K<sub>3</sub>Ba<sub>3</sub>VAs<sub>4</sub> (P6<sub>3</sub>mc)
functional: r²SCAN
volume: 34.3 Å³ per atom

HgNiO<sub>2</sub> (P6<sub>3</sub>/mmc)
functional: r²SCAN+rVV10
volume: 12.5 Å³ per atom

AgFeCrF<sub>7</sub> (Cc)
functional: r²SCAN+U
volume: 12.8 Å³ per atom

U<sub>2</sub>C<sub>2</sub>As (C2/m)
functional: r²SCAN
volume: 17.8 Å³ per atom